With r2SCAN+D3(BJ), we obtain for monoclinic Ir2SOCl2 (space group Pm) a highest zone-centre vibration of the computed cell of 547.2 cm⁻¹.
Calculations on rhombohedral BaSr2V2O8 (space group R3m) with HSE06 yield a highest zone-centre vibration of the computed cell of 937.3 cm⁻¹.
With SevenNet-l3i5+D3(BJ) (machine-learned potential), we obtain for monoclinic Te2SbAsI2 (space group Pm) a highest zone-centre vibration of the computed cell of 189.0 cm⁻¹ and an energy of mixing from TeAsI and TeSbI in the P21/m structure of 8.385 meV/atom.
Calculations on trigonal Ca2VI6 (space group P-31m) with vdW-DF2 yield a highest zone-centre vibration of the computed cell of 190.3 cm⁻¹ and a largest spin moment on one atom of 2.635 μB.